DFT results

Q: What does r2SCAN ΔSCF give for an In atom (neighbours O at 2.11, 2.13, 2.15, 2.29, 2.31 and 2.36 Å; nearest metal Ga at 3.02 Å; 2.77 Å from the defect) at interstitial H (charge +1; as a hydroxyl; nearest metals Zn at 2.4 Å, In at 2.7 Å, Ga at 2.8 Å, In at 2.8 Å and Zn at 3.0 Å) in amorphous mixed oxide of indium, gallium and zinc in the atomic proportions 5:1:3 (remark: not checked against measurements; a learned potential made the glass; without the cell's charged background, about 0.2 eV higher per unit of positive charge)?
A: The In 3d core-level binding energy shift relative to the In average in the defect-free film is 0.10 eV.

Q: What does HSE06 (partly with r2SCAN force constants) + T-matrix and Boltzmann transport give for the Li_i defect in β-silicon nitride (defects of charge +1 at 1×10²⁰ cm⁻³, no scattering by free electrons or holes, mean over crystal directions) (remark: the same calculation in r2SCAN missed its lab check on dopants that give free carriers; the defect's scattering is probably a little low; this method makes the pure crystal's conductivity far too high; rough, as an atom is too loosely held to be harmonic)?
A: The lattice thermal conductivity at 300 K with a boundary scattering length of 20 nm is 23.8 W m⁻¹ K⁻¹, the lattice thermal conductivity at 300 K with a boundary scattering length of 100 nm is 59.2 W m⁻¹ K⁻¹ and the lattice thermal conductivity at 300 K with a boundary scattering length of 1000 nm is 121 W m⁻¹ K⁻¹.

Q: What does RPBE ΔSCF on r2SCAN+rVV10 geometries give for a C atom (bonded to 3 H and N; one of 2 alike) of intact adsorbed 1,3-dimethylimidazol-2-ylidene on pristine Mo(110) (surface coverage 0.89 nm⁻²) (remark: its lab check passed, but had no case like this)?
A: The E_B(C 1s) (E_F = 0, calibrated to one experimental line) is 286.06 eV.

Q: What does r2SCAN with semicore states give for an O atom (bonded to 3 In and 1 Zn at 1.98 to 2.23 Å) in amorphous mixed oxide of indium, gallium and zinc in the atomic proportions 3:1:2 (sample 2, generated by quenching, no defect introduced) (remark: such values missed their lab check; a learned potential made the glass)?
A: The NQCC C_Q for ¹⁷O is 1.33 MHz.

Q: What does scalar-relativistic r2SCAN give for an isolated pair of neutral Sc and Cr atoms (lowest electronic state found, spin-unrestricted)?
A: The ⟨S²⟩ value at R = 1.1 Å is 0.75, the ⟨S²⟩ value at R = 1.2 Å is 0.75, the ⟨S²⟩ value at R = 1.3 Å is 0.75, the ⟨S²⟩ value at R = 1.4 Å is 3.77, the ⟨S²⟩ value at R = 1.5 Å is 3.79 and the ⟨S²⟩ value at R = 1.6 Å is 3.82.

Task: estimate the PBE0-D3(BJ)/SMD//B3LYP-D4 with 12 explicit outer waters result for the aqueous ligand substitution [IrCl3(H2O)3] + Cl⁻ → [IrCl4(H2O)2]⁻ + H2O (remark: the same calculation in ωB97M-V/SMD missed its lab check; the method's mean absolute error on like measurements is 2.2 log units).
Answer: base-10 logarithm of the binding constant K at 25 °C 0.1

Q: What does r2SCAN+rVV10 give for the band of the Si-H stretch of SiH bonded to Ge and two Si (one mode per cell) at the reacting site after the step H* + H* → H2(g) (with one atom from each of two neighbouring top atoms that aren't dimerised (SiH-H and GeH-H); each site atom also has an outer H) on H-covered Si(001)-2×1 (2.4 nm² cell) (remark: the product may have lower forms)?
A: The harmonic wavenumber is 2159 cm⁻¹, the anharmonic vibrational frequency in the Morse approximation is 2078 cm⁻¹ and the ω_harm (D in place of H) is 1553 cm⁻¹.

Task: estimate the ωB97M-V//ωB97X-D3(BJ) result for the gas-phase dissociative electron attachment e⁻ + Mo(EtCp)(NO) → Mo(NO) + EtCp⁻ (remark: not checked against measurements; a ground state's spin is unsure; spin-contaminated).
Answer: 0 K thermochemical limit for the reaction 1.98 eV

Task: estimate the r2SCAN+rVV10//rev-vdW-DF2 result for the reaction CH2N* → CH2* + N* on Ru(10-15) (remark: the same calculation in rev-vdW-DF2 missed its lab check).
Answer: activation energy from the adsorbed reactant 0.91 eV

Q: What does DFT-HSE06 give for La on Ge's site in zinc-blende GeSi (space group F-43m) (with the pure elements as reservoirs) (remark: not converged with the cell's size; a hybrid suits this metal reservoir poorly; not checked against measurements)?
A: The E_form (E_F at midgap) is 2.37 eV, the stable charge state q at midgap E_F is -1 e, the formation energy E_f of the defect with charge +1 for a Fermi level at the top of the valence band is 2.19 eV, the formation energy E_f of the defect with charge 0 for a Fermi level at the top of the valence band is 2.50 eV and the formation energy E_f of the defect with charge -1 for a Fermi level at the top of the valence band is 2.92 eV.

Task: estimate the ωB97M-V/SMD//B3LYP-D4 result for the second transition state in the aqueous cleavage of the Hf-O bond of Hf(OH)3-OHf(OH)3 (a cluster model of HfO2) by F⁻ (no further explicit waters, etchant at 1 mol/L, a path on which the metal first binds the new group; at this point: H transfer).
Answer: Wiberg bond index (WBI) for the Hf-O bond to the departing group 0.55, IAO-derived charge of the hafnium center 1.86 e and intrinsic atomic orbital (IAO) charge of the departing oxygen -0.89 e

Task: estimate the LAK on r2SCAN geometries result for cubic SiC (3C, F-43m) doped with 4.5×10²⁰ cm⁻³ Sn (0.926% of the C sites) (periodic dopants in the neutral charge state, lattice vectors of the r2SCAN-relaxed undoped host, spin-orbit effects omitted) (remark: not checked against measurements).
Answer: doping shift ΔE_v of the lowest-energy component of the split VB edge -0.081 eV, spectral weight carried by the lowest component of the split valence band maximum 85 %, ΔE on doping of the 2nd-lowest split VBM level 0.819 eV and spectral weight carried by the second-lowest component of the split valence band maximum 11 %

Task: estimate the r2SCAN on r2SCAN+rVV10 geometries result for the reaction Si-O + NH3 → Si-NH2 + H-O of one molecule with one Si-O bond in amorphous SiOₓ with x = 1.75 (modelled as Si40O70) (at one 1.63 Å bond picked for a low transition state, with the attacked Si bonded to 4 O, and the leaving O to 2 Si at an angle of 137° to the bond) (remark: not checked against measurements; the glass is a bond-switching model).
Answer: insertion energy of the intact molecule from the gas phase to a site beside the bond in the empty glass -0.40 eV

Task: estimate the DD-PBE0 result for the N dopant at the O site of amorphous In-Ga-O with cation ratio In:Ga = 1:5 (at an O site with original Ga–O bond lengths of 1.83, 1.95 and 1.95 Å) (remark: a learned potential made the glass; not checked against measurements, and a related check on crystals missed; a single hole may be bound too weakly; one site in one model).
Answer: effective U parameter (correlation energy) 0.68 eV

Q: What does r2SCAN+rVV10 give for polar orthorhombic (Pca21) ZrO2 with Gd on 12.5% of the cation sites, Si on 6.25% of the cation sites and compensating vacancies on 3.12% of the O sites (stress-free, one quasi-random Zr26Gd4Si2O62 cell, single domain, axis 1 the long one and 3 along the polarization as counted from fluorite) (remark: not checked against measurements; the polar phase is strongly distorted)?
A: The piezoelectric strain constant d31 is 8.6 pm/V, the piezoelectric strain constant d32 is -3.3 pm/V, the piezoelectric strain constant d15 is 3.1 pm/V and the piezoelectric strain constant d24 is 15.8 pm/V.

Task: estimate the DD-PBE0 result for O vacancy in amorphous Ga–Zn–O with a cation ratio Ga:Zn of 1:1 (realization no. 1 of the 162-atom cell, electron chemical potential at the CBM, atomic reference ½O2) (remark: a learned potential made the glass; not checked against measurements).
Answer: E_form (q = +2, most stable site) 4.00 eV and E_form (q = 0, most stable site) 3.01 eV